DySbOSe<sub>2</sub> in Pmn2<sub>1</sub> by DFT (r2SCAN) (remark: 4f moments left out) => net moment 0.00 μB/atom
LiPdBeAl in F-43m by DFT-PBE => net moment 0.00 μB/atom
NiGa in P6/mmm by DFT (r2SCAN) => net moment 0.00 μB/atom
TiTc<sub>3</sub> in R-3m by DFT (r2SCAN) => net moment 0.00 μB/atom
CaAl<sub>2</sub>ThO<sub>6</sub> in Pmc2<sub>1</sub> by DFT (r2SCAN) => net moment 0.00 μB/atom
RbBaSb in P6<sub>3</sub>/mmc by r2SCAN+rVV10 => net moment 0.00 μB/atom
KBiOF<sub>2</sub> in P4/nmm by DFT (r2SCAN) => net moment 0.00 μB/atom
CaRhSi<sub>2</sub> in P2<sub>1</sub>/m by DFT-PBEsol => net moment 0.00 μB/atom
InGe<sub>2</sub>Cl<sub>6</sub>F in P-6m2 by rev-vdW-DF2 => net moment 0.00 μB/atom
NiPdZn2 in Pmmm by DFT (r2SCAN) => net moment 0.00 μB/atom
LuRh3H4 in Pm-3m by DFT-PBE => net moment 0.00 μB/atom
GeWO4 in P2/c by r2SCAN+rVV10 => net moment 0.00 μB/atom